Calculated properties

1. a shorted capacitor of polar (Pca21) Hf0.5Zr0.5O2 (001) between W(001) electrodes, 8 cation planes thick, ordered alloy, bcc W strained to fit the film, abrupt single-domain model, polarization counted from cubic fluorite: HSE06 band edges on the r2SCAN+rVV10 line-up (remark: this method missed its lab check; the electrode is strained by up to 5.2%) conduction-band offset from the electrode Fermi level (P away from the interface) 1.84 eV, EC − EF at the interface that the polarisation points towards 2.04 eV, φBp at the interface where P points from the electrode into the film 3.92 eV, hole Schottky barrier height with polarization pointing toward the interface 3.72 eV
2. a shorted capacitor of polar (Pca21) Hf0.5Zr0.5O2 (001) between Mo(110) electrodes, 8 cation planes thick, ordered alloy, bcc Mo strained to fit the film, abrupt single-domain model, polarization counted from cubic fluorite, with 1/2 O removed for each outermost cation at its top interface, polarized away from the top interface: LDA on r2SCAN+rVV10 geometries (remark: the same calculation in HSE06 missed its lab check) conduction-band offset from the electrode Fermi level (P away from the interface) 1.20 eV, EC − EF at the interface that the polarisation points towards 1.15 eV, φBp at the interface where P points from the electrode into the film 2.80 eV, hole Schottky barrier height with polarization pointing toward the interface 2.84 eV